Crystal & Symmetry & Theory & Remark & Magnetization M [Bohr magnetons per atom] \\
\hline
CaZr₂N₃ & C2/m & r²SCAN & - & 0.00 \\
Sn₁₃O₂₄ & P4₂/m & r²SCAN & - & 0.00 \\
Co₄Rh₂O₉ & P-3c1 & r²SCAN & - & 0.00 \\
elemental mercury & Im-3m & r²SCAN & - & 0.00 \\
Tm2O3 & Ia-3 & HSE06 & 4f moments left out & 0.00 \\
CuBe₂AlO₄ & P-3m1 & r2SCAN+U & - & 0.00 \\
In₂TaW₃O₁₂ & Pn-3m & r2SCAN+rVV10 & - & 0.00 \\
GeSi₄As₄ & I-4 & r2SCANh & - & 0.00 \\
Sc₂PdSi₃ & Fmmm & r²SCAN & - & 0.00 \\
MgRhIn & P4₂/mmc & r²SCAN & - & 0.00 \\
Li₆Al₂Si & P-3m1 & r²SCAN & - & 0.00 \\
InGaAl2Sb4 & P-42m & r2SCAN+rVV10 & - & 0.00 \\
manganese pyroantimonate & P3₁ & r2SCAN+U & the magnetic order is undecided & 0.00 \\
Ge₄Mo₃N₉ & Pm & r²SCAN & - & 0.00 \\
LiBaN & P2₁3 & r2SCAN+rVV10 & - & 0.00 \\
InGe₃Te & P6₃mc & r2SCAN+rVV10 & - & 0.00 \\
TiSi39C40 & Pm & HSE06 & - & 0.00 \\
indium monoxide & I4/mmm & r2SCAN+rVV10 & - & 0.00 \\
La₃Au₃Sb₄ & I-43d & r2SCAN+rVV10 & - & 0.00 \\
Co13Al11 & P4/mmm & r²SCAN & - & 0.23 \\
RaNiO3 & P63/mmc & r2SCAN+U & - & 0.00 \\
12H AlON polytypoid (Al₆O₃N₄) & P6₃/mmc & r²SCAN & - & 0.00 \\
Nb₂Cu & P4/nmm & r²SCAN & - & 0.00 \\
Cd₂InAsS₂ & Cmc2₁ & HSE06 & - & 0.00 \\